1. Sr2RbCsCl6 (Amm2, #38): hybrid DFT (HSE06) (remark: doubtful: it includes the strain energy of another functional's geometry) enthalpy of mixing ΔH_mix from the Cmcm end members CsSrCl3 and RbSrCl3 0.892 meV per atom